V12Ni in #166
functional: r2SCAN
K0: 162 GPa

ScPd5Se in #123
functional: r2SCAN
K0: 142 GPa

Ca4ZrN4 in #2
functional: r2SCAN+rVV10
K0: 95 GPa

MoAlGe in #43
functional: r2SCAN
K0: 175 GPa

LiZn2GaSe4 in #121
functional: r2SCAN+rVV10
K0: 54 GPa

ordered Hg0.125Cd0.875Te in #216
functional: r2SCAN+rVV10
K0: 43 GPa

KSn3As3 in #62
functional: r2SCAN+rVV10
K0: 23 GPa

TaVC in #156
functional: r2SCAN
K0: 250 GPa

Si3As4 in P-43m
functional: r2SCAN
K0: 66 GPa

Mg3MoO6 in #146
functional: r2SCAN+U
K0: 151 GPa

Li2Ta4O11 in R-3c
functional: r2SCAN+rVV10
K0: 172 GPa

V15AgC8 in Cm
functional: r2SCAN
K0: 218 GPa